Calculated properties

Within PBEsol, MnCoPtNi in Imma (remark: doubtful) is found to have a net spin moment of 1.4 Bohr magnetons per atom.

ε-Co3N was studied in PBE, where its net spin moment equals 0.7 Bohr magnetons per atom.